Relaxed structures from a DFT study of Cu on B's site in BAs (F-43m)

They can include metastable forms and reference structures, such as a clean host or a free molecule. Learned potentials proposed many of the starting structures, and made any amorphous part.

A periodic cell (As108B107Cu, charge -2), relaxed in HSE06:
216
Lattice="0 14.3535 0 -14.3535 0 0 0 0 14.3535" pbc="T T T"
B -9.572 0 0
B -4.782 0 0
Cu 0 0 0
B -11.929 2.425 0.029
B -7.177 2.392 0
B -9.551 4.803 0.005
B 0 4.782 0
B -11.961 7.177 0
B -7.177 7.177 0
B -2.392 7.177 0
B -4.803 9.551 0.005
B 0 9.572 0
B -2.425 11.929 0.029
B -7.177 11.961 0
As -8.375 1.196 1.196
As -3.576 1.191 1.191
As -10.74 3.614 1.192
As -5.98 3.59 1.195
As -1.191 3.576 1.191
As -13.157 5.979 1.196
As -8.364 5.989 1.195
As -3.589 5.98 1.195
As -10.764 8.374 1.195
As -5.989 8.365 1.195
As -1.196 8.375 1.196
As -3.614 10.74 1.192
As -13.163 10.778 1.191
As -8.374 10.764 1.195
As -10.778 13.163 1.191
As -5.979 13.158 1.196
As -13.073 1.281 1.281
As -1.281 13.073 1.281
B -11.929 0.03 2.424
B -7.177 0 2.392
B -14.324 2.425 2.424
B -9.564 2.397 2.396
B -4.78 2.386 2.385
B -11.957 4.789 2.396
B -7.175 4.785 2.393
B -2.386 4.78 2.385
B -9.568 7.179 2.393
B -4.785 7.175 2.393
B 0 7.177 2.392
B -11.968 9.574 2.385
B -7.179 9.568 2.393
B -2.397 9.564 2.396
B -0.03 11.929 2.424
B -9.574 11.968 2.385
B -4.789 11.957 2.396
B -2.425 14.324 2.424
As -10.74 1.193 3.614
As -5.98 1.195 3.589
As -1.191 1.191 3.575
As -13.161 3.614 3.614
As -8.37 3.59 3.589
As -3.584 3.584 3.583
As -10.764 5.984 3.589
As -5.979 5.979 3.588
As -1.195 5.98 3.589
As -13.158 8.374 3.589
As -8.375 8.375 3.588
As -3.59 8.37 3.589
As -1.193 10.74 3.614
As -10.77 10.77 3.583
As -5.984 10.764 3.589
As -13.163 13.163 3.575
As -8.374 13.159 3.589
As -3.614 13.161 3.614
B -9.551 0.006 4.803
B 0 0 4.781
B -11.957 2.397 4.789
B -7.175 2.393 4.785
B -2.386 2.386 4.779
B -14.348 4.803 4.803
B -9.569 4.785 4.785
B -4.782 4.782 4.781
B -11.961 7.179 4.785
B -7.177 7.177 4.784
B -2.393 7.175 4.785
B -9.572 9.572 4.781
B -4.785 9.569 4.785
B -0.005 9.551 4.803
B -11.968 11.968 4.779
B -7.179 11.961 4.785
B -2.397 11.957 4.789
B -4.803 14.348 4.803
As -13.157 1.196 5.979
As -8.364 1.196 5.989
As -3.589 1.195 5.98
As -10.764 3.59 5.983
As -5.979 3.588 5.979
As -1.195 3.59 5.98
As -13.158 5.989 5.989
As -8.373 5.981 5.98
As -3.588 5.979 5.979
As -10.765 8.375 5.979
As -5.981 8.373 5.98
As -1.196 8.365 5.989
As -13.158 10.764 5.98
As -8.375 10.765 5.979
As -3.59 10.764 5.983
As -10.764 13.159 5.98
As -5.989 13.158 5.989
As -1.196 13.158 5.979
B -11.961 0 7.177
B -7.177 0 7.177
B -2.392 0 7.177
B -9.568 2.393 7.178
B -4.785 2.393 7.175
B 0 2.392 7.177
B -11.961 4.785 7.178
B -7.177 4.784 7.177
B -2.393 4.785 7.175
B -9.57 7.177 7.177
B -4.784 7.177 7.177
B 0 7.177 7.177
B -11.961 9.568 7.175
B -7.177 9.57 7.177
B -2.393 9.568 7.178
B -9.568 11.961 7.175
B -4.785 11.961 7.178
B 0 11.961 7.177
As -10.764 1.195 8.373
As -5.989 1.196 8.364
As -1.196 1.196 8.374
As -13.158 3.59 8.373
As -8.375 3.588 8.374
As -3.59 3.59 8.37
As -10.765 5.979 8.374
As -5.981 5.981 8.373
As -1.196 5.989 8.364
As -13.158 8.365 8.364
As -8.373 8.373 8.373
As -3.588 8.375 8.374
As -10.764 10.764 8.37
As -5.979 10.765 8.374
As -1.195 10.764 8.373
As -13.157 13.158 8.374
As -8.364 13.158 8.364
As -3.589 13.159 8.373
B -4.803 0.006 9.55
B 0 0 9.572
B -11.968 2.386 9.574
B -7.179 2.393 9.568
B -2.397 2.397 9.564
B -9.572 4.782 9.572
B -4.785 4.785 9.568
B -0.005 4.803 9.55
B -11.961 7.175 9.568
B -7.177 7.177 9.569
B -2.393 7.179 9.568
B -14.348 9.551 9.55
B -9.569 9.569 9.568
B -4.782 9.572 9.572
B -11.957 11.957 9.564
B -7.175 11.961 9.568
B -2.386 11.968 9.574
B -9.551 14.348 9.55
As -3.614 1.193 10.74
As -1.193 3.614 10.74
As -13.161 10.74 10.74
As -10.74 13.161 10.74
As -13.163 1.191 10.778
As -8.374 1.195 10.764
As -10.77 3.584 10.77
As -5.984 3.59 10.764
As -13.158 5.98 10.764
As -8.375 5.979 10.765
As -3.59 5.984 10.764
As -10.764 8.37 10.764
As -5.979 8.375 10.765
As -1.195 8.374 10.764
As -8.37 10.764 10.764
As -3.584 10.77 10.77
As -5.98 13.159 10.764
As -1.191 13.163 10.778
B -2.425 0.03 11.929
B -0.03 2.425 11.929
B -14.324 11.929 11.929
B -11.929 14.324 11.929
B -7.177 0 11.961
B -9.574 2.386 11.968
B -4.789 2.397 11.957
B -11.968 4.78 11.968
B -7.179 4.785 11.961
B -2.397 4.789 11.957
B -9.568 7.175 11.961
B -4.785 7.179 11.961
B 0 7.177 11.961
B -11.957 9.564 11.957
B -7.175 9.568 11.961
B -2.386 9.574 11.968
B -9.564 11.957 11.957
B -4.78 11.968 11.968
As -1.281 1.281 13.073
As -13.073 13.073 13.073
As -10.778 1.191 13.162
As -5.979 1.196 13.157
As -13.163 3.576 13.162
As -8.374 3.59 13.158
As -3.614 3.614 13.161
As -10.764 5.98 13.158
As -5.989 5.989 13.158
As -1.196 5.979 13.157
As -13.157 8.375 13.157
As -8.364 8.365 13.158
As -3.589 8.374 13.158
As -10.74 10.74 13.161
As -5.98 10.764 13.158
As -1.191 10.778 13.162
As -8.375 13.158 13.157
As -3.576 13.163 13.162
B -2.425 2.425 14.324
B -4.803 4.803 14.348
B -9.551 9.551 14.348
B -11.929 11.929 14.324
